ordered Hg0.875Cd0.125Ga2O4 (P-43m, #215)
functional: r2SCAN meta-GGA
average volume per atom: 11.7 Å^3/atom

Fm-3m Cu(111) on F-43m ZnS(111)B, fit 4
functional: r2SCAN+rVV10 with HSE06 band edges
remark: this method failed a lab check: a barrier's change between two metals on one substrate
electron injection barrier: 1.62 eV
hole injection barrier: 1.78 eV
experimental value: Cu on ZnS: Schottky barrier for electrons = 1.75 eV (300 K)

P-62m Pd2Si(0001) on P-3m1 MgO2H2(0001)
functional: r2SCAN+rVV10
remark: this method failed a lab check: work of separation
work of interfacial separation: 0.473 J/m2

film of Pnma Cr3C2 (001) on F-43m CuI (110)
functional: r2SCAN+rVV10
remark: this method failed a lab check: work of separation
work of interfacial separation: 1.61 J/m2

Fm-3m NaBr (110)/R-3m GeSb2Te4 (0001)
functional: r2SCAN+rVV10 with HSE06 band edges
valence band offset of the film with respect to the substrate: -2.29 eV
conduction band offset of the film with respect to the substrate: 2.82 eV

SrGe2As2 (P4_2mc, #105)
functional: r2SCAN meta-GGA
G-modulus: 28 GPa
tensile modulus: 71 GPa

TiTa2GeC2 (P6_3/mmc, #194)
functional: r2SCAN meta-GGA
theoretical density: 10.97 g/cm^3
energy relative to competing phases: 28 meV/atom
energy of cohesion: 7.32 eV atom⁻¹
DOS at the Fermi level: 0.31 per eV per atom

Fm-3m Rh(111) on Fm-3m TiC(100), fit 2
functional: r2SCAN+rVV10
work of interfacial separation: 3.56 J/m2
minimum atom–atom distance between film and substrate: 2.08 angstrom
junction contact potential: 0.581 eV

film of Fm-3m BaF2 (110) on F-43m TbNiSb (110)
functional: r2SCAN+rVV10
work of interfacial separation: 1.07 J/m2
minimum atom–atom distance between film and substrate: 2.19 angstrom
interface dipole Δ: -1.22 eV

lutetium borate (P3_1, #144)
functional: r2SCAN meta-GGA
G-modulus: 93 GPa
tensile modulus: 236 GPa

film of P-3m1 CaI2 (0001) on R-3m Bi2Te3 (0001)
functional: r2SCAN+rVV10
work of interfacial separation: 0.212 J/m2
minimum atom–atom distance between film and substrate: 4.20 angstrom
interface dipole Δ: -0.120 eV

vertical HfSeS/HfSe2 heterostructure of monolayers
functional: r2SCAN+rVV10 with HSE06 band edges
conduction band offset of the top layer with respect to the bottom layer: 0.0199 eV